crystal  symmetry  case  expt.  method  remark  surface energy per unit area [J/m²]
orthorhombic NiGe (001)  Pnma  11.5 Å thick  -  DFT (LDA)  doubtful: it includes the strain energy of another functional's geometry  1.92
zinc-blende GaSb  F-43m  (110) surface, 10.8 Å film  -  DFT-PBEsol  -  0.57
tetragonal Al₄ZnPd (100)  I422  12.4 Å thick  -  PET-OMat-S (machine-learned potential)  -  0.93
InBi  P63/mmc  (10-10) surface, 3.6 Å film  -  PET-MAD-S 1.6 (machine-learned potential)  -  0.38
trigonal Mg₄S₃Te (112̄0)  P3m1  6.2 Å thick  -  DFT-PBEsol  -  0.48
Ge3C  P3m1  (11-20) surface, 3.6 Å film  -  DFT (LDA)  -  0.57
orthorhombic AlCuNi (100)  Imm2  9.7 Å thick  -  DFT-PBE  -  1.81
tetragonal TaTiVC₃ (110)  I4mm  8.6 Å thick  -  DFT-PBEsol  -  1.60
monoclinic HfO2  P21/c  (001) surface, 5.2 Å film  -  SevenNet-l3i5 (machine-learned potential)  -  1.10
orthorhombic SiO₂ (100)  Pna2₁  5.1 Å thick  SiO2 (phase not stated): mean surface energy 0.287 J/m²  MACE-MPA-0 (machine-learned potential)  -  0.69
corundum-type In₂O₃ (0001)  -  14.8 Å thick  -  MACE-MPA-0+D3(BJ) (machine-learned potential)  -  1.47
eta-Sn₄Au (001)  Ccce  12.9 Å thick  -  DFT-PBEsol  -  0.62
trigonal Zn₂CdMgS₄ (112̄0)  P3m1  5.9 Å thick  -  PET-OMAD-S (machine-learned potential)  -  0.47
TiO2  Pnma  (010) surface, 5.7 Å film  TiO2 (rutile, P42/mnm): mean surface energy 2.2 J/m² (calorimetry)  SevenNet-l3i5 (machine-learned potential)  -  0.21
tetragonal CaSrTe₂ (110)  P4/mmm  9.7 Å thick  -  MACE-MPA-0 (machine-learned potential)  -  0.30
monoclinic V₂Hf₂CN₃ (010)  C2/m  6.1 Å thick  -  DFT-PBEsol  -  2.78
tetragonal Al₂GaP₃ (100)  I4̄m2  3.9 Å thick  -  DFT-PBE  -  0.66
tetragonal LaSi₂NbO₈ (100)  I4̄m2  3.4 Å thick  -  optB88-vdW  doubtful: it includes the strain energy of another functional's geometry  1.10
Zr3TiN2  Amm2  (010) surface, 11.5 Å film  -  PET-MAD-S 1.6 (machine-learned potential)  -  2.34
antifluorite Ir₂P (111)  -  12.9 Å thick  -  DFT-PBE  -  1.85
orthorhombic Cu₂ClI (010)  Pmc2₁  7.0 Å thick  -  DFT-PBE  -  -0.01
L10 NiCu  P4/mmm  (101) surface, 10.0 Å film  -  MEAM (force field)  -  1.33
trigonal Cd₂SSe (112̄0)  P3m1  6.3 Å thick  -  PET-MAD-S 1.6 (machine-learned potential)  -  0.39
CsCl-type AlCo (110)  -  10.0 Å thick  -  DFT-PBE  doubtful: it includes the strain energy of another functional's geometry  2.16
rhombohedral CuTa (101̄0)  R3̄m  5.7 Å thick  -  DFT-PBE  -  1.85
orthorhombic Al₂CuCo (100)  Pmn2₁  6.2 Å thick  -  MACE-MPA-0 (machine-learned potential)  -  1.40
trigonal Sc₂LuN₃ (101̄0)  P3̄m1  11.2 Å thick  -  DFT-PBEsol  -  3.40
chalcopyrite CuGaSe2  I-42d  (110) surface, 6.0 Å film  -  DFT (LDA)  doubtful: it includes the strain energy of another functional's geometry  0.51
tetragonal CoFe₂Mn (110)  P4mm  7.9 Å thick  -  MEAM (force field)  -  1.97
rhombohedral NbTiCN (112̄0)  R3m  9.2 Å thick  -  DFT-PBE  doubtful: it includes the strain energy of another functional's geometry  2.80
monoclinic GaInO₃ (100)  -  12.7 Å thick  -  TPSS  doubtful: it includes the strain energy of another functional's geometry  0.41
rhombohedral GaIn₄As₅ (112̄0)  R3m  8.5 Å thick  -  MACE-MPA-0+D3(BJ) (machine-learned potential)  -  0.64